Relaxed structures from a DFT study of WF6 adsorbed on Ge(100)-(2×1), with one SH and one H on each dimer, and every SH on the same side of the row

They can include metastable forms and reference structures, such as a clean host or a free molecule. Learned potentials proposed many of the starting structures, and made any amorphous part.

A slab (F6Ge56H24S4W), relaxed in r2SCAN+rVV10 with the first 32 atoms held:
91
Lattice="11.3135 0 0 0 11.3135 0 0 0 33" pbc="T T F"
H 3.677 0.849 5.008
H 9.332 0.846 5.002
H 4.809 1.98 5.006
H 10.468 1.982 5.001
H 0.847 3.673 5.001
H 6.505 3.678 5.008
H 1.982 4.81 5.002
H 7.637 4.81 5.006
H 3.675 6.502 5
H 9.333 6.506 5.008
H 4.812 7.638 5.001
H 10.465 7.64 5.005
H 0.85 9.334 5.009
H 6.503 9.33 5.001
H 1.98 10.467 5.006
H 7.641 10.466 5
Ge 2.828 0 5.938
Ge 8.485 0 5.938
Ge 0 2.828 5.938
Ge 5.657 2.828 5.938
Ge 2.828 5.657 5.938
Ge 8.485 5.657 5.938
Ge 0 8.485 5.938
Ge 5.657 8.485 5.938
Ge 1.414 1.414 7.353
Ge 7.071 1.414 7.353
Ge 4.243 4.243 7.353
Ge 9.899 4.243 7.353
Ge 1.414 7.071 7.353
Ge 7.071 7.071 7.353
Ge 4.243 9.899 7.353
Ge 9.899 9.899 7.353
Ge 11.295 0.022 8.763
Ge 2.807 2.847 8.762
Ge 8.51 2.806 8.756
Ge 0.023 5.632 8.757
Ge 5.634 5.681 8.76
Ge 2.848 8.467 8.758
Ge 8.46 8.508 8.759
Ge 5.675 11.294 8.758
Ge 4.24 1.41 10.094
Ge 7.074 4.242 10.079
Ge 9.899 7.069 10.077
Ge 1.42 9.903 10.094
Ge 9.904 1.419 10.255
Ge 1.411 4.237 10.255
Ge 4.236 7.075 10.252
Ge 7.066 9.902 10.251
Ge 5.665 2.827 11.444
Ge 8.498 5.645 11.444
Ge 0.003 8.476 11.44
Ge 2.84 11.305 11.475
Ge 8.48 0.009 11.703
Ge 0.001 2.829 11.728
Ge 2.818 5.661 11.707
Ge 5.643 8.495 11.711
Ge 1.499 1.334 13.021
Ge 6.992 1.494 13.003
Ge 4.316 4.165 12.983
Ge 9.826 4.328 13.026
Ge 7.149 6.997 12.968
Ge 1.323 7.146 13.006
Ge 9.976 9.824 12.974
Ge 4.17 9.978 13.049
Ge 6.208 5.117 14.228
Ge 9 7.969 14.237
Ge 5.153 0.535 14.292
Ge 3.367 2.315 14.277
Ge 7.969 3.34 14.272
Ge 10.782 6.193 14.291
Ge 2.291 8.991 14.278
Ge 0.512 10.78 14.268
H 5.601 0.19 15.716
H 8.304 2.995 15.73
H 11.147 5.84 15.739
H 2.635 8.541 15.706
H 4.983 6.661 16.133
S 8.35 8.75 16.239
S 11.173 0.21 16.279
S 2.676 3.002 16.295
S 5.784 5.611 16.398
H 3.708 3.86 16.457
H 7.738 7.605 16.61
H 10.53 10.388 16.618
F 3.106 11.06 16.613
F 4.555 9.202 17.676
F 2.043 9.385 18.297
W 3.472 10.542 18.345
F 4.913 0.37 18.376
F 2.388 0.554 18.995
F 3.866 9.992 20.053

A slab (F6Ge56H24S4W), relaxed in r2SCAN+rVV10 with the first 32 atoms held:
91
Lattice="11.3135 0 0 0 11.3135 0 0 0 33" pbc="T T F"
H 3.677 0.849 5.008
H 9.332 0.846 5.002
H 4.809 1.98 5.006
H 10.468 1.982 5.001
H 0.847 3.673 5.001
H 6.505 3.678 5.008
H 1.982 4.81 5.002
H 7.637 4.81 5.006
H 3.675 6.502 5
H 9.333 6.506 5.008
H 4.812 7.638 5.001
H 10.465 7.64 5.005
H 0.85 9.334 5.009
H 6.503 9.33 5.001
H 1.98 10.467 5.006
H 7.641 10.466 5
Ge 2.828 0 5.938
Ge 8.485 0 5.938
Ge 0 2.828 5.938
Ge 5.657 2.828 5.938
Ge 2.828 5.657 5.938
Ge 8.485 5.657 5.938
Ge 0 8.485 5.938
Ge 5.657 8.485 5.938
Ge 1.414 1.414 7.353
Ge 7.071 1.414 7.353
Ge 4.243 4.243 7.353
Ge 9.899 4.243 7.353
Ge 1.414 7.071 7.353
Ge 7.071 7.071 7.353
Ge 4.243 9.899 7.353
Ge 9.899 9.899 7.353
Ge 11.289 0.021 8.761
Ge 2.809 2.849 8.76
Ge 8.508 2.805 8.758
Ge 0.022 5.635 8.758
Ge 5.635 5.676 8.761
Ge 2.847 8.466 8.758
Ge 8.463 8.51 8.758
Ge 5.677 11.293 8.758
Ge 4.244 1.414 10.091
Ge 7.071 4.237 10.087
Ge 9.903 7.078 10.082
Ge 1.411 9.9 10.09
Ge 4.238 7.072 10.248
Ge 9.896 1.413 10.256
Ge 1.414 4.24 10.25
Ge 7.072 9.904 10.252
Ge 8.492 5.656 11.437
Ge 5.671 2.814 11.461
Ge 0.006 8.48 11.46
Ge 2.829 11.311 11.453
Ge 8.478 0.004 11.722
Ge 11.312 2.828 11.71
Ge 2.822 5.661 11.706
Ge 5.648 8.493 11.7
Ge 1.492 1.338 13.004
Ge 6.99 1.48 13.043
Ge 4.315 4.163 12.985
Ge 9.829 4.331 12.995
Ge 7.149 7.002 12.977
Ge 1.337 7.143 13.019
Ge 9.977 9.826 13.005
Ge 4.164 9.98 13.006
Ge 6.208 5.113 14.226
Ge 9.015 7.949 14.248
Ge 5.111 0.521 14.285
Ge 3.351 2.312 14.267
Ge 7.981 3.358 14.254
Ge 10.791 6.174 14.28
Ge 2.312 9.004 14.269
Ge 0.539 10.781 14.268
H 5.421 0.11 15.727
H 8.368 3.094 15.712
H 11.138 5.807 15.729
H 2.68 8.645 15.719
H 5.002 6.594 16.188
S 0.055 0.149 16.346
S 2.673 2.933 16.305
S 8.422 8.635 16.301
F 8.033 0.536 16.39
S 5.81 5.541 16.412
H 3.747 3.726 16.514
H 7.868 7.454 16.648
H 10.745 10.317 16.691
F 6.333 2.135 17.486
W 7.604 0.963 18.129
F 8.847 2.318 18.122
F 6.362 10.922 18.164
F 8.894 11.114 18.733
F 7.146 1.403 19.854

A slab (F6Ge56H24S4W), relaxed in r2SCAN+rVV10 with the first 32 atoms held:
91
Lattice="11.3135 0 0 0 11.3135 0 0 0 33" pbc="T T F"
H 3.677 0.849 5.008
H 9.332 0.846 5.002
H 4.809 1.98 5.006
H 10.468 1.982 5.001
H 0.847 3.673 5.001
H 6.505 3.678 5.008
H 1.982 4.81 5.002
H 7.637 4.81 5.006
H 3.675 6.502 5
H 9.333 6.506 5.008
H 4.812 7.638 5.001
H 10.465 7.64 5.005
H 0.85 9.334 5.009
H 6.503 9.33 5.001
H 1.98 10.467 5.006
H 7.641 10.466 5
Ge 2.828 0 5.938
Ge 8.485 0 5.938
Ge 0 2.828 5.938
Ge 5.657 2.828 5.938
Ge 2.828 5.657 5.938
Ge 8.485 5.657 5.938
Ge 0 8.485 5.938
Ge 5.657 8.485 5.938
Ge 1.414 1.414 7.353
Ge 7.071 1.414 7.353
Ge 4.243 4.243 7.353
Ge 9.899 4.243 7.353
Ge 1.414 7.071 7.353
Ge 7.071 7.071 7.353
Ge 4.243 9.899 7.353
Ge 9.899 9.899 7.353
Ge 11.293 0.02 8.763
Ge 8.508 2.803 8.756
Ge 2.807 2.85 8.761
Ge 0.026 5.633 8.755
Ge 5.634 5.68 8.761
Ge 2.846 8.466 8.758
Ge 8.462 8.509 8.761
Ge 5.675 11.296 8.757
Ge 4.239 1.411 10.091
Ge 7.07 4.235 10.08
Ge 9.909 7.073 10.078
Ge 1.416 9.899 10.095
Ge 9.899 1.415 10.256
Ge 1.416 4.246 10.255
Ge 4.237 7.075 10.252
Ge 7.066 9.906 10.251
Ge 8.507 5.64 11.428
Ge 5.661 2.821 11.452
Ge 0.006 8.476 11.459
Ge 2.837 11.304 11.463
Ge 8.473 0.009 11.714
Ge 0.002 2.83 11.712
Ge 2.822 5.669 11.717
Ge 5.64 8.503 11.706
Ge 7.165 7.005 12.941
Ge 1.493 1.335 12.998
Ge 6.984 1.497 13.024
Ge 4.308 4.157 12.993
Ge 9.824 4.319 13.01
Ge 1.341 7.159 13.033
Ge 9.972 9.826 12.992
Ge 4.161 9.983 13.042
Ge 6.22 5.122 14.183
Ge 9.031 7.932 14.239
Ge 5.134 0.532 14.306
Ge 3.348 2.298 14.278
Ge 7.996 3.327 14.292
Ge 10.803 6.163 14.285
Ge 2.292 9.024 14.303
Ge 0.507 10.8 14.274
H 5.506 0.17 15.75
H 8.395 2.93 15.709
H 11.127 5.821 15.745
H 2.654 8.653 15.748
S 5.462 6.021 16.174
H 6.367 7.034 16.201
S 11.183 0.196 16.293
S 2.543 2.865 16.279
S 8.4 8.552 16.325
H 10.325 10.484 16.48
H 3.736 3.202 16.801
F 6.02 3.345 16.842
H 8.79 7.406 16.913
F 8.06 5.104 17.064
W 6.627 4.565 18.159
F 7.789 3.139 18.399
F 4.808 4.526 18.538
F 6.752 6.364 18.638
F 6.713 4.422 20
